formula & system & theory & remark & reaction energy for cluster(N) → cluster(N−1) + isolated adatom, all adsorbed [eV] \\
\hline
Ni_6 on clean TiC(100) & putative global minimum, unreacted with the surface & r2SCAN+rVV10 & this method missed its lab check; the program warned about an electronic state & 0.85 \\